Within GGA-PBEsol, ZrHfSiP (space group R3m) (at the lattice parameters of HfZrAsP) is found to have a ρ(300 K) of 83.0 micro-ohm cm.
MgSrBa (space group F-43m) was studied in GGA-PBEsol (remark: doubtful: two programs disagree under PBEsol), where its ρ(300 K) equals 87.9 micro-ohm cm.
ordered Hf0.5Zr1.5Ga (space group Fmm2) was studied in r²SCAN, where its ρ(300 K) equals 39.4 micro-ohm cm.
CuAg3 (space group Pmm2) was studied in GGA-PBEsol, where its ρ(300 K) equals 2.9 micro-ohm cm.
Li2Pt3 (space group P-3m1) was studied in r²SCAN, where its ρ(300 K) equals 5.1 micro-ohm cm.
Ti4TaC5 (space group I4/m) was studied in GGA-PBEsol, where its ρ(300 K) equals 13.8 micro-ohm cm.
Ti3LiAl2 (space group Cmmm) was studied in r²SCAN, where its ρ(300 K) equals 38.5 micro-ohm cm.
AlTaTi2C2 (space group P3m1) was studied in GGA-PBEsol, where its ρ(300 K) equals 33.4 micro-ohm cm.